DFT results

Ba₂MnTeO₆ (#225) by r²SCAN+U (remark: without LO-TO splitting) => highest optical phonon frequency at Γ 663 1/cm
La₂BiO₅ (#14), n-type carriers by r²SCAN + SOC (remark: The undoped crystal's own electrons and holes change the coefficient by 10 μV/K or more up to 10²⁰ per cm³ at 300 K, up to 10²⁰ at 600 K and up to 10²¹ at 900 K, and the second set's often at heavier doping and lower temperature too. Those values hang on the gap, and on giving electrons and holes the same relaxation time. r2SCAN usually makes a gap too narrow. HSE06 gives these bands a gap of 0.11 eV) => S (300 K, doping 1e+18 cm⁻³) -11 uV/K, S (300 K, doping 1e+19 cm⁻³) -36 uV/K, S (300 K, doping 1e+20 cm⁻³) -133 uV/K, S (300 K, doping 1e+21 cm⁻³) -45 uV/K